First-principles data

Crystal	Space group	Case	Theory	Remark	Surface energy [J/m2]
Ag2GeHgSe3Te(001) surface	Cm	-	r2SCAN+rVV10	-	0.35
Co2Fe2Ge(10-11) surface	R-3m	-	DFT-r2SCAN	-	2.18
Ag16Cd8S32Si7Zr(010) surface	Cm	-	DFT-r2SCAN	perhaps lowered by a distortion	0.52
AuInZr(100) surface	F-43m	-	DFT-r2SCAN	-	1.74
tetragonal N3Nb4(101) surface	-	-	DFT (LDA)	-	2.90
HgSe3Zn2(101) surface	Cc	-	DFT-r2SCAN	-	0.33
CaLaMgO6Ta(10-1) surface	Pc	-	DFT-r2SCAN	-	1.44
AsBiSnZn(02-21) surface	R3m	-	r2SCAN+rVV10	perhaps lowered by a distortion	0.54
cubic spinel Ga2O4Zn(100) surface	-	-	r2SCAN+rVV10	may be polar	2.11
PrMg2Ni7Al2	R-3m	(11-20) surface, no spin	DFT-r2SCAN	-	1.55
Hf4RuCu	F-43m	(100) surface	DFT-r2SCAN	-	2.11
Ta4Nb4Ru	C2/m	(001) surface	DFT-r2SCAN	-	2.78